a shorted capacitor of wurtzite AlN (0001) between Pt(111) electrodes, 8 cation planes thick, fcc Pt strained to fit the film, abrupt single-domain model, with 2/3 N added for each outermost cation at its top interface, polarized toward the top interface
functional: TASK on r2SCAN+rVV10 geometries
remark: the same calculation in HSE06 missed its lab check; an electrode reconstructed
electron barrier (interface that the polarization points away from): 4.41 eV
electron barrier (interface that the polarization points toward): 4.15 eV
hole barrier (interface that the polarization points away from): 1.59 eV
hole barrier (interface that the polarization points toward): 1.85 eV